When Ni2Cu2Ga [C2/m] is calculated with r2SCAN, the states at the Fermi level is 0.53 per eV per atom. When rhombohedral Bi [R-3m] is calculated with r²SCAN+rVV10, the states at the Fermi level is 0.075 per eV per atom. We ran r2SCAN on Sc3Ru2Rh [P4/mmm] and found that its states at the Fermi level is 0.52 per eV per atom. We ran r2SCAN on La2Co3RuP4 [P-4m2] and found that its states at the Fermi level is 0.44 per eV per atom. When YRuAl [Pnma] is calculated with r2SCAN, the states at the Fermi level is 0.47 per eV per atom. We ran r2SCAN on Fe3Ni2Rh2 [C2/m] and found that its states at the Fermi level is 0.72 per eV per atom. We ran r2SCAN on Ti4Ta2In3N3 [C2/c] and found that its states at the Fermi level is 0.48 per eV per atom. We ran r2SCAN on La2GeS5 [Pbam] and found that its states at the Fermi level is 0.043 per eV per atom.